Simulation summary

1T-titanium(IV) sulfide (P3̄m1), shear strain of +2.25% between the [112̄0] and [11̄00] directions / GFN1-xTB (tight binding) / lowest ω_opt(Γ) (< 0 if imaginary) 219.6 cm^-1
rhombohedral Mg₃Ga₂O₆ (R3m) / LDA (remark: doubtful) / directional harmonic mean hole mass ⟨1/mh*⟩⁻¹ 2.479 m_e